DFT results

We ran DFT-PBEsol on monoclinic hafnium titanium nickel silicide (Hf2TiNiSi8) (space group Pm, #6) (+4.5% biaxial strain in the (001) plane, other dimensions held) and found that its density of electronic states g(E) within roughly 0.4 eV on either side of the Fermi level is 0.325 states/eV per atom, its E_strained − E_unstrained is 46.57 meV/atom and its direction-averaged in-plane stress σip (positive for tension) is 10.24 GPa.

When CdNi2O4 (space group Fd-3m) (+1.5% biaxial strain in the (110) plane) is calculated with DFT-PBEsol, the density of electronic states g(E) within roughly 0.4 eV on either side of the Fermi level is 0.541 states/eV per atom, the spin polarisation near the Fermi level is 68.17 %, the largest on-site spin moment is 0.766 μB, the E_strained − E_unstrained is 2.744 meV/atom and the direction-averaged in-plane stress σip (positive for tension) is 2.961 GPa.

When trigonal hafnium molybdenum sulfide (Hf3MoS8) (space group P-3m1, #164) is calculated with r2SCAN+rVV10, the density of electronic states g(E) within roughly 0.4 eV on either side of the Fermi level is 0.201 states/eV per atom.

We ran PBE+D3(BJ) on trigonal NbSTe (space group P3m1, #156) (P3m1 order with 20% unlike pairs) (remark: doubtful) and found that its density of electronic states g(E) within roughly 0.4 eV on either side of the Fermi level is 0.752 states/eV per atom.

When Li (Im-3m) is measured, the shear modulus is 4.3 GPa (bcc), the Young's modulus is 11.7 GPa (bcc), the C11 is 13.5 GPa (bcc, 298 K), the C12 is 11.3 GPa (bcc, single crystal, 195 K, adiabatic) and the C44 is 8.89 GPa (bcc, single crystal, 298 K). We ran DFT (r2SCAN) on cubic metallic lithium (Li) (space group Im-3m, #229) (started as bcc) and found that its density of electronic states g(E) within roughly 0.4 eV on either side of the Fermi level is 0.443 states/eV per atom, its Voigt–Reuss–Hill shear modulus is 4.27 GPa, its VRH Young's modulus is 11.57 GPa, its stiffness matrix element C11 is 14.24 GPa, its stiffness matrix element C12 is 12.60 GPa and its stiffness matrix element C44 is 10.65 GPa.

We ran DFT (LDA) on trigonal NbS2Se6W3 (space group P3m1, #156) (+3.6% biaxial strain in the (0001) plane) and found that its density of electronic states g(E) within roughly 0.4 eV on either side of the Fermi level is 0.233 states/eV per atom.

We ran DFT-PBEsol on HfIr3Rh3As4 (space group Amm2) (-1% biaxial strain in the (100) plane) and found that its density of electronic states g(E) within roughly 0.4 eV on either side of the Fermi level is 0.512 states/eV per atom.

We ran LAK on trigonal Ge2Ni5Ru2Si2 (space group P3m1, #156) and found that its density of electronic states g(E) within roughly 0.4 eV on either side of the Fermi level is 0.573 states/eV per atom.